First-principles data

We ran DFT (r2SCAN) on rhombohedral Sn₃CuAg₂ [R-3c] and found that its electronic DOS in a window of about ±0.4 eV centered on the Fermi energy is 0.354 states/eV per atom and its formation energy referenced to the P63/mmc phases of SnCu and SnAg is 30.13 meV/atom.
When the (001) surface of ScTi3 [Cmcm] (9.3 Å film) is calculated with r²SCAN+rVV10, the WF is 4.16 eV.
When tetragonal NpSbSe [P4/nmm] is calculated with hybrid DFT (HSE06), the largest local spin magnetic moment μ_spin is 3.688 Bohr magnetons.
When the (100) surface of Sc2PdSi2 [P4/mbm] (12.6 Å film) is calculated with hybrid DFT (HSE06), the electronic DOS in a window of about ±0.2 eV centered on the Fermi energy is 0.474 states/eV per atom.
When hexagonal KCuTe [P6₃/mmc] is calculated with DFT (LDA), the calculated largest spacing between adjacent energy levels near the Fermi level is 0.798 eV and the calculated HOMO-LUMO gap is 0.798 eV.
We ran DFT (r2SCAN) on the (10-10) face of hexagonal CaAuAl [P-62m] (12.3 Å thick film) and found that its electronic DOS in a window of about ±0.2 eV centered on the Fermi energy is 0.499 states/eV per atom.
We ran DFT (LDA) on a 2D sheet of monoclinic Hf₂VS₄Te₂ [C2/m] (2-layer) and found that its net magnetization is 0.17 μ_B/atom.
When a neutral Nb vacancy (next to 4 C and 2 N) in monoclinic Hf₄Nb₂C₃N₃ [P2/m] (periodic cell with 24 atoms) is calculated with hybrid DFT (HSE06), the electronic DOS in a window of about ±0.4 eV centered on the Fermi energy is 0.164 states/eV per atom.
We ran mBEEF on the (110) face of tetragonal Mg₂NiAg [P4/mmm] (19.5 Å thick film) (remark: doubtful: it includes the strain energy of another functional's geometry) and found that its surface energy per unit area is 1.10 J m⁻².
When a neutral Cu interstitial in monoclinic ordered Hf₀.₅Ti₀.₅Se₁.₅Te₀.₅ [P2₁/m] (periodic cell with 24 atoms) is calculated with r²SCAN+D3(BJ), the electronic DOS in a window of about ±0.4 eV centered on the Fermi energy is 0.414 states/eV per atom.
We ran DFT (r2SCAN) on cubic CmO₂ [Fm-3m] and found that its largest local spin magnetic moment μ_spin is 5.925 Bohr magnetons.
We ran PET-OMat-S (machine-learned potential) on tetragonal ordered Mg₀.₂₅Cd₀.₅Hg₀.₂₅Se [I-42m] and found that its Voigt–Reuss–Hill shear modulus is 15.29 GPa, its Young's modulus (Voigt–Reuss–Hill average) is 41.13 GPa, its elastic stiffness coefficient c11 is 55.68 GPa, its elastic stiffness coefficient c12 is 38.16 GPa, its elastic stiffness coefficient c13 is 38.17 GPa and its elastic stiffness coefficient c33 is 56.59 GPa.
We ran hybrid DFT (HSE06) on the (010) face of orthorhombic Ru₃CuAl₆ [Amm2] (8.7 Å thick film) and found that its calculated bandgap is 0.00 eV.
When a neutral N vacancy (site 4 of 6) in Ga4N3As [Pm] (32-atom cell, from the pure elements) is calculated with hybrid DFT (HSE06) (remark: doubtful: it includes the strain energy of another functional's geometry), the formation energy is 3.14 eV.
When tetragonal BaMgAg [I4/mmm] is calculated with DFT-PBEsol, the heat of formation is -0.19 eV atom⁻¹.
We ran r²SCAN+rVV10 on an Al dopant on a Zn site in rhombohedral Sc₂Rh₄ZnSn [R-3m] (1 in every 4 substituted) and found that its substitution energy E_sub is -0.95 eV.